First-principles data

At the HSE06 level, a trigonal YZr2N3(10-10) slab [P-3m1] (14.2-Å-thick slab) shows a vacuum work function of 3.95 eV.

At the HSE12s level, an orthorhombic Rb2KOCl(1 1 0) slab [Cmcm] (11.8-Å-thick slab) shows an ionization energy of 2.75 eV.

At the rVV10 level, tetragonal Sc8Si [I4/mmm] (remark: doubtful: it includes the strain energy of another functional's geometry) shows a formation energy of -0.09 eV atom⁻¹.

At the r2SCAN level, an orthorhombic Sc3SiSe2(0 0 1) slab [Immm] (11.5-Å-thick slab) shows a vacuum work function of 3.05 eV.